Task: estimate the r2SCAN+SOC result for rhombohedral rubidium lead trichloride (No. 167).
Answer: mean atomic volume 34 Å³ per atom

Q: What does r2SCAN give for monoclinic C18H8N4O2 (No. 12) (at 1 GPa) (remark: doubtful)?
A: The electron band mass is 1.36 m_0.

Q: What does HSE06 give for tetragonal BaCrLi2O4 (No. 121)?
A: The isotropic shear modulus μ (Hill approximation) is 31.41 GPa, the isotropic Young's modulus in the Voigt–Reuss–Hill (VRH) scheme is 83.59 GPa, the elastic stiffness coefficient c11 is 134.5 GPa, the elastic stiffness coefficient c12 is 70.50 GPa, the elastic stiffness coefficient c13 is 55.03 GPa and the elastic stiffness coefficient c33 is 115.7 GPa.

Q: What does PBEsol give for BaEr2PdO5 (Immm)?
A: The magnetization M is 0.5 Bohr magnetons per atom.

Task: estimate the HSE06 result for chalcopyrite silver gallium sulfide (No. 122).
Answer: median ħω of optical transitions 7.165 eV

Q: What does HSE06 give for monoclinic AgAlMgSe3 (No. 8)?
A: The electron band mass is 0.19 m_0.

Task: estimate the vdW-DF-cx result for CSe2 (P42/mnm).
Answer: hole effective mass (harmonic mean over directions) 1.585 m_0

Task: estimate the PBEsol result for tetragonal As2Ni9Zn (No. 123).
Answer: mean atomic volume 11 Å³ per atom

Task: estimate the r2SCAN result for trigonal Al3IrMo3Pt (No. 143) (P3 order with 58% unlike pairs).
Answer: near-Fermi-level density of states (DOS, window half-width ≈ 0.4 eV) 0.726 states/eV per atom and total energy with respect to the R3-ordered phase -6.792 meV atom⁻¹

Task: estimate the r2SCAN result for hexagonal La2PtSb2 (No. 194).
Answer: mean atomic volume 29 Å³ per atom

Task: estimate the r2SCAN+rVV10 result for monoclinic PtSeTa2Te5 (No. 8).
Answer: mean atomic volume 27 Å³ per atom

Q: What does r2SCAN+SOC give for rhombohedral AgCu2Hf3S8 (No. 166)?
A: The enthalpy of formation is -1.2 eV atom⁻¹.

Task: estimate the PBEsol result for cubic BiPtS (No. 198).
Answer: near-Fermi-level density of states (DOS, window half-width ≈ 0.4 eV) 0.445 states/eV per atom, isotropic shear modulus μ (Hill approximation) 37.15 GPa, isotropic Young's modulus in the Voigt–Reuss–Hill (VRH) scheme 100.4 GPa, elastic stiffness coefficient c11 173.8 GPa, elastic stiffness coefficient c12 81.84 GPa and elastic stiffness coefficient c44 32.20 GPa

Task: estimate the LDA result for tetragonal LaOSe2Te (No. 129).
Answer: near-Fermi-level density of states (DOS, window half-width ≈ 0.2 eV) 0.165 states/eV per atom

Q: What does AM05 give for orthorhombic Al3P3S3Sc2 (No. 25) (remark: doubtful)?
A: The hole effective mass (harmonic mean over directions) is 1.431 m_0.

Task: estimate the PBEsol result for orthorhombic C2N3Ti5 (No. 71) (remark: without LO-TO splitting).
Answer: ω_max(Γ) 644 cm-1

Q: What does r2SCAN give for Co3Sn4 (R-3m)?
A: The magnetization M is 0.2 Bohr magnetons per atom.

Q: What does r2SCAN give for Hf4Zn2In5 (P2/m)?
A: The near-Fermi-level density of states (DOS, window half-width ≈ 0.4 eV) is 0.352 states/eV per atom.

Task: estimate the HSE06 result for Na2LiSbTe4 (I-4) (remark: doubtful: it includes the strain energy of another functional's geometry).
Answer: enthalpy of formation -0.6 eV atom⁻¹

Q: What does r2SCAN+D3(BJ) give for monoclinic Br2ISn (No. 12)?
A: The enthalpy of formation is -0.8 eV atom⁻¹.

Task: estimate the PBEsol result for orthorhombic Ge4Ni4Ti3 (No. 71) (-1% biaxial strain in the (001) plane).
Answer: near-Fermi-level density of states (DOS, window half-width ≈ 0.4 eV) 0.596 states/eV per atom, energy difference ΔE with respect to the unstrained lattice 3.465 meV atom⁻¹ and average in-plane normal stress (+ tensile, − compressive) -3.459 GPa

Q: What does PET-MAD-S 1.6+D3(BJ) (machine-learned potential) give for monoclinic C2CdN2Se2 (No. 14)?
A: The highest phonon frequency at q = 0 for the cell used in the calculation is 2159 cm-1.

Task: estimate the HSE06@PBE result for a 2D sheet of HfSSe.
Answer: theoretical bandgap 1.7 eV

Task: estimate the vdW-DF2 result for monoclinic C4TaW2Zr (No. 12).
Answer: near-Fermi-level density of states (DOS, window half-width ≈ 0.2 eV) 0.295 states/eV per atom